Calculated properties

formula & case & functional & remark & result \\
\hline
alpha-quartz germania & Co-for-Ge substitution & DFT (r2SCAN) & this charge state isn't settled & net atomic charge of Co from Bader analysis, defect charge state +4 1.69 e; net atomic charge of Co from Bader analysis, defect charge state +1 1.84 e; net atomic charge of Co from Bader analysis, defect charge state 0 1.84 e; net atomic charge of Co from Bader analysis, defect charge state -1 1.68 e; net atomic charge of Co from Bader analysis, defect charge state -2 1.36 e \\
ceria (cerium dioxide) & interstitial Co atom & DFT (r2SCAN) & this charge state isn't settled & net atomic charge of Co from Bader analysis, defect charge state +5 1.48 e \\
clean (100) surface of CoO & top Co atom (originally bonded to 5 O) carrying 2 acnac (the surface has 2 H on its O atoms; acnac = 4-iminopent-2-en-2-olate), periodic surface cell, 1.42 nm² in area & r2SCAN+rVV10 & another spin state is close in energy & Bader charge of the Co atom 1.29 e; combined Bader charge of the ligands -1.42 e; Δz of the Co atom (positive outward) 2.04 angstrom; shortest cobalt–surface bond length 1.95 angstrom; remaining back-bond count of the Co atom to the surface 1 \\
t-hafnia & Co-for-Hf substitution & DFT (r2SCAN) & this charge state isn't settled & net atomic charge of Co from Bader analysis, defect charge state +7 1.74 e; net atomic charge of Co from Bader analysis, defect charge state +6 1.80 e; net atomic charge of Co from Bader analysis, defect charge state +4 1.73 e; net atomic charge of Co from Bader analysis, defect charge state -1 1.69 e; net atomic charge of Co from Bader analysis, defect charge state -2 1.38 e; net atomic charge of Co from Bader analysis, defect charge state -4 0.44 e \\